Relaxed structures from a DFT study of the reaction AlCH3(g) → AlCH3* (adsorption of a growth species) on H-covered InN(000-1)

They can include metastable forms and reference structures, such as a clean host or a free molecule. Learned potentials proposed many of the starting structures, and made any amorphous part.

A slab (AlCH30In48N51), relaxed in r2SCAN+rVV10 with the first 45 atoms held:
131
Lattice="12.2549 0 0 -6.1275 10.6131 0 0 0 27.5" pbc="T T F"
H 3.659 0.852 6
H 9.687 2.743 6
H -1.092 3.481 6
H -2.468 4.389 6
H 3.56 6.281 6
H 5.036 7.019 6
H 3.659 7.927 6
H -2.567 9.818 6
H -1.092 10.556 6
N 4.085 0 6.337
N -2.042 3.538 6.337
N 4.085 7.075 6.337
H 10.213 0 6.707
H 1.021 1.769 6.707
H 7.149 1.769 6.707
H 4.085 3.538 6.707
H 1.021 5.307 6.707
H 7.149 5.307 6.707
H -2.043 7.075 6.707
H -5.106 8.844 6.707
H 1.021 8.844 6.707
In 4.085 0 8.457
In 10.213 0 8.457
In 1.021 1.769 8.457
In 7.149 1.769 8.457
In -2.042 3.538 8.457
In 4.085 3.538 8.457
In 1.021 5.307 8.457
In 7.149 5.307 8.457
In -2.043 7.075 8.457
In 4.085 7.075 8.457
In -5.106 8.844 8.457
In 1.021 8.844 8.457
N 2.042 0 9.145
N 8.17 0 9.145
N -1.021 1.769 9.145
N 5.106 1.769 9.145
N 2.042 3.538 9.145
N 8.17 3.538 9.145
N -1.021 5.307 9.145
N 5.106 5.307 9.145
N -4.085 7.075 9.145
N 2.042 7.075 9.145
N -1.021 8.844 9.145
N 5.106 8.844 9.145
In 5.108 1.768 11.302
In 11.226 1.777 11.305
In 2.038 3.547 11.281
In 8.186 3.542 11.3
In -1.023 5.309 11.312
In 5.104 5.317 11.305
In -4.075 7.069 11.289
In 2.042 7.079 11.312
In -1.021 8.845 11.301
In 5.095 8.835 11.299
In -4.084 10.612 11.302
In 2.045 10.603 11.29
N 4.086 0 12.008
N 10.217 -0.001 12.014
N 1.023 1.776 11.999
N 7.159 1.771 11.988
N -2.036 3.543 12.038
N 4.081 3.541 12
N 1.021 5.309 12.028
N 7.149 5.303 12.013
N -2.037 7.084 12.038
N 4.079 7.074 12.037
N 1.013 8.845 12.038
N 7.144 8.837 11.987
In 1.019 1.784 14.134
In 7.2 1.776 14.123
In 4.072 3.546 14.137
In 7.114 8.8 14.121
In -2.037 10.603 14.145
In -2.03 3.558 14.192
In 1.009 5.325 14.177
In 7.158 5.279 14.159
In -2.031 7.098 14.193
In 4.058 7.075 14.19
In 0.994 8.846 14.193
In 4.103 10.592 14.16
N 5.131 1.781 14.802
N -4.111 10.595 14.796
N -1 1.756 14.888
N 2.042 3.535 14.944
N 8.179 3.53 14.917
N -1.018 5.332 14.925
N 5.106 5.282 14.887
N 2.016 7.084 14.925
N 8.164 7.063 14.9
N 5.106 8.832 14.917
N 2.054 10.612 14.901
N -1.041 8.877 14.988
In 5.241 1.755 16.89
In -4.143 10.48 16.882
In 11.184 1.839 17.015
In 5.081 5.404 17.011
In 8.166 7.019 17.025
In 2.096 10.594 17.026
In 8.31 3.529 17.078
In 1.996 3.62 17.058
In -1.065 5.286 17.085
In 2.083 7.107 17.085
In 5.042 8.725 17.079
In -1.101 8.985 17.148
N 3.965 0.196 17.749
N 7.209 1.76 17.712
N 7.121 5.24 17.72
N 7.125 8.782 17.711
N 4.158 10.611 17.721
N -1.969 3.535 17.816
N 0.996 5.354 17.77
N 4.051 7.016 17.821
N -2.055 7.127 17.754
N 0.985 8.886 17.754
N 1.387 1.698 18.003
N 3.94 3.159 18.028
H 10.258 0.022 18.744
H 7.144 1.748 18.732
H 7.115 5.279 18.743
H -5.084 8.835 18.731
Al 3.188 1.524 18.84
H 0.758 1.701 18.811
H 4.26 3.733 18.812
H 1.005 5.337 18.792
H -2.092 7.089 18.777
H 1.036 8.899 18.777
C 3.165 1.483 20.793
H 2.661 0.586 21.169
H 4.176 1.471 21.212
H 2.648 2.344 21.228

A slab (AlCH30In48N51), relaxed in r2SCAN+rVV10 with the first 45 atoms held:
131
Lattice="12.2549 0 0 -6.1275 10.6131 0 0 0 27.5" pbc="T T F"
H 3.659 0.852 6
H 9.687 2.743 6
H -1.092 3.481 6
H -2.468 4.389 6
H 3.56 6.281 6
H 5.036 7.019 6
H 3.659 7.927 6
H -2.567 9.818 6
H -1.092 10.556 6
N 4.085 0 6.337
N -2.042 3.538 6.337
N 4.085 7.075 6.337
H 10.213 0 6.707
H 1.021 1.769 6.707
H 7.149 1.769 6.707
H 4.085 3.538 6.707
H 1.021 5.307 6.707
H 7.149 5.307 6.707
H -2.043 7.075 6.707
H -5.106 8.844 6.707
H 1.021 8.844 6.707
In 4.085 0 8.457
In 10.213 0 8.457
In 1.021 1.769 8.457
In 7.149 1.769 8.457
In -2.042 3.538 8.457
In 4.085 3.538 8.457
In 1.021 5.307 8.457
In 7.149 5.307 8.457
In -2.043 7.075 8.457
In 4.085 7.075 8.457
In -5.106 8.844 8.457
In 1.021 8.844 8.457
N 2.042 0 9.145
N 8.17 0 9.145
N -1.021 1.769 9.145
N 5.106 1.769 9.145
N 2.042 3.538 9.145
N 8.17 3.538 9.145
N -1.021 5.307 9.145
N 5.106 5.307 9.145
N -4.085 7.075 9.145
N 2.042 7.075 9.145
N -1.021 8.844 9.145
N 5.106 8.844 9.145
In 8.179 0.008 11.289
In 5.104 1.76 11.305
In 11.232 1.768 11.312
In 2.038 3.53 11.282
In 8.185 3.535 11.3
In -1.028 5.3 11.305
In 5.108 5.309 11.302
In -4.083 7.087 11.29
In 2.044 7.078 11.302
In 5.107 8.845 11.301
In -1.032 8.856 11.299
In -4.086 10.611 11.312
N 4.079 0.003 12.037
N 1.021 1.769 12.029
N 7.149 1.775 12.012
N -2.037 3.534 12.038
N 4.081 3.537 12.001
N 1.023 5.302 11.999
N 7.159 5.307 11.989
N -2.038 7.079 12.013
N 4.086 7.078 12.008
N 7.141 8.846 12.038
N 1.016 8.854 11.986
N 4.09 10.607 12.038
In 4.072 3.527 14.137
In 1.019 5.29 14.135
In 7.199 5.298 14.124
In 4.09 7.083 14.145
In 0.987 8.886 14.121
In 4.058 -0.001 14.19
In 1.009 1.749 14.178
In 7.158 1.795 14.158
In -2.029 3.516 14.191
In -2.025 7.095 14.159
In 7.121 8.841 14.193
In 4.096 10.588 14.193
N 5.131 5.292 14.803
N 2.017 7.091 14.796
N 8.164 0.01 14.9
N 11.237 1.741 14.925
N 5.106 1.791 14.886
N 2.042 3.538 14.944
N 8.179 3.543 14.916
N -1 5.318 14.887
N -4.073 7.075 14.9
N -1.022 8.854 14.917
N -4.111 10.602 14.925
N 5.085 8.809 14.989
In 5.242 5.324 16.891
In 1.985 7.211 16.882
In 8.164 0.061 17.025
In 5.076 1.681 17.012
In -1.072 5.238 17.014
In -4.032 7.099 17.025
In 11.189 1.793 17.085
In 1.998 3.458 17.059
In 8.309 3.548 17.077
In 5.026 8.708 17.149
In -1.085 8.968 17.077
In -4.044 10.587 17.085
N 7.118 1.838 17.718
N 7.211 5.319 17.711
N -1.969 7.081 17.718
N 0.998 8.909 17.71
N 4.052 0.063 17.819
N 0.996 1.726 17.771
N -1.97 3.544 17.816
N 3.967 6.884 17.752
N 7.113 8.807 17.754
N 4.07 10.565 17.755
N 3.941 3.918 18.027
N 1.39 5.378 18.003
H 7.112 1.8 18.741
H 7.147 5.331 18.731
H -1.998 7.057 18.741
H 1.043 8.856 18.73
H 1.005 1.742 18.794
H 4.258 3.346 18.815
H 0.76 5.37 18.811
Al 3.188 5.555 18.84
H 7.164 8.795 18.776
H 4.034 10.604 18.777
C 3.155 5.583 20.793
H 2.633 4.718 21.214
H 4.163 5.587 21.22
H 2.652 6.477 21.176
